DFT results

compound  symmetry  functional  average distance from the Ta site to its first coordination shell [Å]
Ta5Mo  #12  r²SCAN  2.940
AlGaTa2O8  Cm  r²SCAN  1.933